First-principles data

Within PBEsol, Na3Ag3Zn2NiO6 (P31m) is found to have a net spin moment of 0.18 μ_B/atom. Within HSE06, monoclinic Cr₃AgSe₈ (#12) (magnetic moments reversed on every other (010) plane) is found to have a net spin moment of 0.00 μ_B/atom. monoclinic CuV₃O₈ (#12) (biaxially strained by +1% in the (010) plane) was studied in r²SCAN (remark: doubtful: the result may have an error that comes from the set-up or the analysis), where its net spin moment equals 0.15 μ_B/atom. CdCuO2 (I-42d) was studied in HSE06, where its net spin moment equals 0.25 μ_B/atom. rhombohedral Ti₂Co₃Mg₂ (#160) was studied in r²SCAN, where its net spin moment equals 0.55 μ_B/atom. trigonal Ti₂VSSe₅ (#156) was studied in r2SCAN+D3(BJ), where its net spin moment equals 0.12 μ_B/atom. hexagonal Fe₆AlGe (#187) (ferromagnetic order) was studied in PBEsol, where its net spin moment equals 1.55 μ_B/atom. trigonal Sn₂VMo₂Se₁₀ (#164) was studied in MS-B86bl, where its net spin moment equals 0.08 μ_B/atom. tetragonal Zr₂TaMn₃ (#123) was studied in PBEsol (remark: doubtful), where its net spin moment equals 0.13 μ_B/atom. WRuCoAl (Pmmm) was studied in HSEsol, where its net spin moment equals 0.45 μ_B/atom. Within AM05, hexagonal BaSrCo₂O₆ (#187) is found to have a net spin moment of 0.20 μ_B/atom. CrAu5As (P4/mmm) was studied in r²SCAN (remark: not the ground state), where its net spin moment equals 0.61 μ_B/atom. Within r²SCAN, Fe2PtPd3Ir2 (Pmmm) (on the lattice of Fe2PtPd3Ni2) is found to have a net spin moment of 1.12 μ_B/atom. tetragonal Ba₂ScFeO₆ (#123) (all spins aligned parallel) was studied in HSE06, where its net spin moment equals 0.35 μ_B/atom. orthorhombic IrCo₅Ni (#63) was studied in r²SCAN, where its net spin moment equals 1.52 μ_B/atom. Within r²SCAN, Ni2AuZn (P4/mmm) (at 7.5 GPa) is found to have a net spin moment of 0.17 μ_B/atom.